1. amorphous SiO2 with 4.1 OH per nm², p-toluidine adsorbed, 1.45 nm² cell: HSE06-D3(BJ)//r2SCAN+rVV10 (remark: not checked against measurements; one patch of a glass that a learned potential made; the slab has a lower form) molecular adsorption energy (negative if bound) -1.28 eV